Simulation summary

r2SCAN ΔSCF on r2SCAN+rVV10 geometries gives an O atom (in a molecule with no bond to the surface; bonded to C; accepting 2 H bonds from O) of intact adsorbed HCHO on a-SiO2 functionalized with OH at 4.1 groups/nm² (surface coverage 0.69 nm⁻²) (remark: its lab check passed, but had no case like this; one small patch, and a learned potential made the glass; the surface is metastable, as it has a lower form; at best metastable, as a reacted form is lower; less sure, as electrons probably drifted into a level that the hole pulls down) an O 1s binding energy (referenced to the vacuum level of the adsorbate-free surface, calibrated to one measured line) of 539.59 eV, an O 1s CLS relative to the substrate component of 1.39 eV and a core-hole screening contribution to the O 1s BE shift relative to the substrate signal of 0.19 eV. HSE06 ΔSCF on r2SCAN+rVV10 geometries predicts that a surface O atom (bonded to 3 Hf, and to Mo of the adsorbate; 1.6 Å below the adsorbate-free surface's top heavy atom) beside the adsorbed product of the step O-H* + O-MoO2Cl* → (O)2MoO2* + HCl (earlier: MoO2Cl2 binds at O-H and loses Cl as HCl) on monoclinic HfO2(-111) hydroxylated to 2.3 bridged and 2.3 terminal OH groups/nm² (surface coverage 0.76 nm⁻²) (remark: its lab check passed, but had no case like this; the product may have lower forms) has an O 1s binding energy (referenced to the vacuum level of the adsorbate-free surface, calibrated to one measured line) of 534.72 eV and an O 1s CLS relative to the substrate component of -0.47 eV.